DFT results

Calculations on the reaction [C8H17O3P]* + HfCl4 → Cl* + [C8H17O3P]HfCl3* at a full inhibitor layer of octylphosphonic acid (bound by OctPO3H2 + OH* → PC8H17O3* + H* + H2O; 5.0 per nm²) on amorphous HfO2 with 6.7 OH per nm² (1.19 nm² cell, gas at 10 Pa) with transition-state theory on r2SCAN+rVV10 (remark: not checked against measurements; one patch of a glass that a learned potential made; the product can fall back, so it assumes a further step that takes 1 s; the reference layer relaxed to a lower form; the top may be a constrained point on the way into the layer; with estimated vibrations) yield a log10 of the net rate per site in s⁻¹, ignoring competing reactions (150 °C) of -20.3, a log10 of the net rate per site in s⁻¹, ignoring competing reactions (250 °C) of -19.1 and a log10 of the net rate per site in s⁻¹, ignoring competing reactions (350 °C) of -18.4.
Calculations on the reaction [C4H9S]* + WCl5 → Cl* + [C4H9S]WCl4 at a full inhibitor layer of butanethiol (bound by BuSH → C4H9S* + ½ H2; 6.1 per nm²) on clean W(110) surface (1.48 nm² cell, gas at 10 Pa) with transition-state theory on r2SCAN+rVV10 (remark: not checked against measurements; a higher saddle may lie on the way; an inhibitor lifts off the surface, over an unknown barrier; from a constrained structure, not a true saddle; includes a rearrangement of the surface; the top may be a constrained point on the way into the layer; with estimated vibrations) yield a log10 of the reverse rate constant in s⁻¹ (400 °C) of 7.6 and a log10 of the reaction probability per collision (400 °C) of -15.8.
Calculations on the reaction Hf(NMe2)4 → HfC6H18N3* + C2H6N* (Hf(NMe2)4 = tetrakis(dimethylamido)hafnium) at a full inhibitor layer of butanethiol (bound by BuSH → C4H9S* + ½ H2; 5.0 per nm²) on Mo(110) surface covered by half a monolayer of oxygen on triply coordinated sites in a (2×1) pattern (1.82 nm² cell, gas at 10 Pa) with transition-state theory on optB88-vdW//r2SCAN+rVV10 (remark: not checked against measurements; from a constrained structure, not a true saddle; the final products' energy is unknown; the inhibitors move aside, over an unknown barrier; with estimated vibrations) yield a log10 of the net rate per site in s⁻¹, ignoring competing reactions (150 °C) of -72.0, a log10 of the net rate per site in s⁻¹, ignoring competing reactions (250 °C) of -59.7 and a log10 of the net rate per site in s⁻¹, ignoring competing reactions (350 °C) of -51.3.
With r2SCAN+rVV10, we obtain for the reaction Ru(EtCp)2 → C14H17Ru* + H* (by C-H scission; Ru(EtCp)2 = bis(ethylcyclopentadienyl)ruthenium) at a full inhibitor layer of butanethiol (bound by BuSH → C4H9S* + H*; 2.5 per nm²), less one molecule per cell, on bare TiC(100) (1.21 nm² cell) (remark: not checked against measurements) a reaction energy (from the separated reactants to the adsorbed products) of 0.02 eV.
With r2SCAN+rVV10, we obtain for (cyclopentadienyl)tris(dimethylamido)zirconium adsorbed on a full inhibitor layer of butanethiol (bound by BuSH → C4H9S* + ½ H2; 5.6 per nm²), less one molecule per cell, on clean (100) surface of TiN (1.78 nm² cell) (remark: its electronic state is in doubt; the reference layer relaxed to a lower form) a shortest distance from the molecule's H to an inhibitor's C of 2.61 Å, a height of the precursor's Zr above the undisturbed layer's top heavy atom of 3.1 Å and a net Bader charge of the adsorbed molecule of 0.01 e.
With r2SCAN+rVV10, we obtain for tetrakis(dimethylamido)molybdenum adsorbed on a full inhibitor layer of acetic acid (bound by AcOH + OH* → C2H3O2* + H2O; 5.4 per nm²) on amorphous Al₂O₃ surface with an OH density of 7.2 nm⁻² (1.11 nm² cell) (remark: not checked against measurements; one patch of a glass that a learned potential made; the reference layer relaxed to a lower form; the slab has a lower form) a molecular adsorption energy (negative if bound) of -0.61 eV.
Calculations on methoxo(methyl)bis(methylcyclopentadienyl)hafnium adsorbed on 0.25 ML O(hcp)/Ru(0001) in the (2×2) phase (1.01 nm² cell) with optB88-vdW//r2SCAN+rVV10 (remark: not checked against measurements; crowded by its periodic images) yield a molecular adsorption energy (negative if bound) of -1.52 eV.
With transition-state theory on optB88-vdW//r2SCAN+rVV10, we obtain for the reaction O-[C3H9Si]* + NiCp2 → O-Ni(C5H5)* + [C3H9Si]C5H5 (NiCp2 = bis(cyclopentadienyl)nickel) at a full inhibitor layer of (dimethylamino)trimethylsilane (bound by SiMe3(NMe2) + H* → SiC3H9* + C2H7N; 2.8 per nm²) on amorphous SiO₂ surface with an OH density of 4.1 nm⁻² (1.45 nm² cell, gas at 10 Pa) (remark: not checked against measurements; one patch of a glass that a learned potential made; the slab has a lower form; with estimated vibrations) a log10 of the rate constant of the reaction from the adsorbed state in s⁻¹ (250 °C) of -18.4.
Calculations on the reaction O-H* + MoO2(acac)2 → O-MoO2(acac)* + Hacac (MoO2(acac)2 = bis(acetylacetonato)dioxomolybdenum) on hydroxylated m-ZrO₂(-111) slab carrying 4.5 bridging OH per nm² (1.33 nm² cell) with optB88-vdW//r2SCAN+rVV10 (remark: not checked against measurements) yield a reaction energy (from the separated reactants to the adsorbed products) of -2.71 eV, a reaction energy (from the separated reactants to the separated products) of -1.73 eV and a desorption energy of the gaseous product of 0.97 eV.
With transition-state theory on r2SCAN+rVV10, we obtain for the reaction CoCp(CO)2 → Co(C5H5)(CO)* + CO* (CoCp(CO)2 = dicarbonyl(cyclopentadienyl)cobalt) at a full inhibitor layer of acetylacetone (enol) (bound by Hacac → C5H7O2* + ½ H2; 2.7 per nm²), less one molecule per cell, on clean Co(0001) surface (1.47 nm² cell, gas at 10 Pa) (remark: not checked against measurements; a structure isn't fully relaxed; from a constrained structure, not a true saddle; the product can fall back, so it assumes a further step that takes 1 s; with estimated vibrations) a log10 of the net rate per site in s⁻¹, ignoring competing reactions (150 °C) of -0.7, a log10 of the net rate per site in s⁻¹, ignoring competing reactions (250 °C) of -0.5 and a log10 of the net rate per site in s⁻¹, ignoring competing reactions (350 °C) of -0.4.
Calculations on the reaction N-H* + MoCp2H2 → N-MoH(C5H5)2* + H2 (MoCp2H2 = bis(cyclopentadienyl)dihydridomolybdenum) at a full inhibitor layer of acetic acid (bound by AcOH + NH2* → C2H3O2* + NH3; 4.3 per nm²), less one molecule per cell, on non-crystalline Si₃N₄ with 4.3 surface NH₂ and 4.3 surface NH per square nanometer (1.16 nm² cell, gas at 10 Pa) with transition-state theory on r2SCAN+rVV10 (remark: not checked against measurements; a structure isn't fully relaxed; from a constrained structure, not a true saddle; its edge-sharing tetrahedra may be unusually reactive; one patch of a glass that a learned potential made; the slab has a lower form; with estimated vibrations) yield a log10 of the net rate per site in s⁻¹, ignoring competing reactions (150 °C) of -30.9, a log10 of the net rate per site in s⁻¹, ignoring competing reactions (250 °C) of -25.3 and a log10 of the net rate per site in s⁻¹, ignoring competing reactions (350 °C) of -21.5.
With rev-vdW-DF2//r2SCAN+rVV10, we obtain for the reaction RuO4 → RuO4* (between the inhibitors) at a full inhibitor layer of butyltrihydroxysilane (bound by Si(nBu)(OH)3 → SiC4H11O3* + ½ H2; 5.4 per nm²), less one molecule per cell, on clean Cu(111) surface (1.48 nm² cell) (remark: not checked against measurements; the inhibitors move aside, over an unknown barrier; the reference layer relaxed to a lower form) a reaction energy (from the separated reactants to the adsorbed products) of -1.04 eV.
Calculations on the reaction Ru(tmm)(CO)3 → Ru(tmm)(CO)2* + CO (Ru(tmm)(CO)3 = tricarbonyl(trimethylenemethane)ruthenium) at a full inhibitor layer of bis(dimethylamino)dimethylsilane (bound by SiMe2(NMe2)2 + H* → SiC4H12N* + C2H7N; 2.0 per nm²), less one molecule per cell, on amorphous MoO₃ with an OH density of 4.1 nm⁻², as a model of native Mo oxide (1.46 nm² cell) with r2SCAN+rVV10 (remark: an unconfirmed saddle; one patch of a glass that a learned potential made) yield a Bader charge of the reacting O atom at the transition state of -0.84 e, a Bader charge of the reacting Ru atom at the transition state of 0.91 e and a Bader charge of the reacting C atom at the transition state of 1.12 e.
With r2SCAN+rVV10, we obtain for the reaction Si-H* + MoO2(acac)2 → Si-(MoO2(acac)2·H)* (MoO2(acac)2 = bis(acetylacetonato)dioxomolybdenum) on Si(100) (2×1) reconstructed surface with every dimer atom capped by one H (2.36 nm² cell) (remark: the path was followed in a higher electronic state) a length of the new H-O bond in the product of 0.97 Å and a length of the new O-Si bond in the product of 1.62 Å.
Calculations on the reaction HfCl4 → HfCl3* + Cl* at a full inhibitor layer of (dimethylamino)trimethylsilane (bound by SiMe3(NMe2) → SiC5H14N* + ½ H2; 2.0 per nm²) on clean Rh(111) surface (0.99 nm² cell) with r2SCAN+rVV10 (remark: not checked against measurements; from a constrained structure, not a true saddle; r2SCAN+rVV10's magnetism here may be an artefact; the inhibitors move aside, over an unknown barrier; the top may be a constrained point on the way into the layer) yield a transition-state energy (relative to the separated reactants) of -0.19 eV and a shift of the transition-state energy by the inhibitor (inhibited less uninhibited surface, each at its best site) of 2.28 eV.